Computed values

Q: What does B3LYP-D4/C-PCM with 12 explicit outer waters give for aqueous [Ru(C2H8N2)(OH)(H2O)3]⁺ (octahedral, singlet, ligand bound by 2 amine N; ligand, in any protonation state: ethylenediamine)?
A: The ⟨r(Ru–N_amine)⟩ is 2.101 Å, the mean Ru–OH bond distance is 2.129 Å, the average Ru–O distance to the coordinated water molecules is 2.212 Å, the number of H-bonds donated to outer-shell waters is 8 and the count of accepted hydrogen bonds from outer-sphere water is 5.